Computed values

Formula & Symmetry & Case & Theory & Remark & Result \\
\hline
monoclinic K2LaSbTe3S & Pm & - & GW (G₀W₀@r2SCAN) & - & theoretical direct gap Eg,dir 2.444 eV \\
monoclinic Ga2Al4P5As & Cm & (001) plane strained biaxially by +2% & HSE06@PBE & - & theoretical direct gap Eg,dir 2.411 eV \\
trigonal Ga5Al3Se7S & P3m1 & applied [11-20]–[0001] shear of +3% & rev-vdW-DF2 & - & theoretical direct gap Eg,dir 0.733 eV \\
C4Br6 & R-3m & at 4.5 GPa & r2SCAN+D3(BJ) & - & theoretical direct gap Eg,dir 2.430 eV \\
orthorhombic C6H11AuCl2S3 & P212121 & - & DD-RSH-CAM & - & theoretical direct gap Eg,dir 6.374 eV \\
monoclinic Na3Nb2S11 & C2/c & - & hybrid DFT (HSE06) & - & theoretical direct gap Eg,dir 2.211 eV; hole effective mass (harmonic mean over directions) 1.900 m0 \\
tetragonal HfSnO4 & P-4m2 & - & DFT (r2SCAN) & - & theoretical direct gap Eg,dir 2.765 eV \\
rhombohedral MgZnBi4Se8 & R3m & - & hybrid DFT (HSE06) & - & theoretical direct gap Eg,dir 1.674 eV \\
cubic MgBe3Se4 & P-43m & (001) plane strained biaxially by -1.5% & hybrid DFT (HSE06) & - & theoretical direct gap Eg,dir 3.506 eV; hole effective mass (harmonic mean over directions) 0.442 m0; strain energy per atom 3.372 meV atom⁻¹; avg. in-plane stress (+ = tension) -1.746 GPa \\
tetragonal Tl2ZnF4 & I4/mmm & - & hybrid DFT (HSE06) & - & theoretical direct gap Eg,dir 4.906 eV; median energy of optical excitations 8.773 eV \\
tetragonal BeCd3S4 & I-42m & - & DFT (r2SCAN) & - & theoretical direct gap Eg,dir 2.144 eV \\
monoclinic Na2HgSiSe3Te & Cm & - & hybrid DFT (HSE06) & - & theoretical direct gap Eg,dir 1.850 eV \\
monoclinic C8H18N2O4 & C2/m & - & HISS & - & theoretical direct gap Eg,dir 7.783 eV \\
rhombohedral CsSbTe2 & R3m & - & WC & - & theoretical direct gap Eg,dir 1.127 eV \\
monoclinic ZrSe3 & P21/m & - & rev-vdW-DF2 & doubtful: the gap is so narrow that the bands may be crossed or inverted & theoretical direct gap Eg,dir 0.446 eV \\
rhombohedral La2GeCl2 & R-3m & (0001)-plane biaxial strain: +2.4%, cell clamped out of plane & HSE06+D3 & - & theoretical direct gap Eg,dir 1.143 eV; hole effective mass (harmonic mean over directions) 0.754 m0; strain energy per atom 10.46 meV atom⁻¹; avg. in-plane stress (+ = tension) 2.221 GPa \\